DFT results

Crystal; System; Method; Remark; Shortest O-Al bond distance [Å]; Maximum bond distance r_max(O–Al) [Å]; d(O–Sb_ads) [Å]; H···A distance as acceptor A in O–H···A [Å]
hydroxylated α-Al2O3 (0001) facet with bridge-bonded OH at a surface concentration of 15.3/nm²; "surface O atom (bonded to 2 Al, and to Sb of the adsorbate; accepting an H bond from O; level with the adsorbate-free surface's top heavy atom) beside the adsorbed product of the step O-H* + SbCl3 → O-SbCl2* + HCl, surface coverage 0.73 nm⁻²"; r2SCAN+rVV10; the product may have lower forms; 1.83; 1.96; 1.95; 2.20